DFT results

Compound  Space group  Case  Theory  Remark  Result
wurtzite Al0.75Sc0.25N with Ga on 50% of the cation sites  -  stress-free, one quasi-random Ga24Sc12Al12N48 cell  PBEsol  the same calculation in r2SCAN+rVV10 missed its lab check  optical permittivity perpendicular to c 5.81; optical permittivity along c 6.03
CH3CH(CH3)NH2 adsorbed on Al-terminated θ-CuAl2(001)  -  -  rev-vdW-DF2  -  zero-point energy change on adsorption 0.06 eV; net Bader charge on the adsorbate -0.12 e; work function change on adsorption (one adsorbate per 1.46 nm²) -0.70 eV; highest harmonic wavenumber of the adsorbate 3334 cm-1
F atom transfer from adsorbed SiCl3F to the Si-terminated Mo3Si(110) surface, leaving SiCl3*  -  -  RPBE//rev-vdW-DF2  DFT didn't follow the whole path  energy of the transition state relative to the gas-phase reactant 0.96 eV
cubic BN  F-43m  ISF lying in the (111) plane, with 2×10²⁰ free holes per cm³  r2SCAN  -  expansion normal to the fault 0.038 Å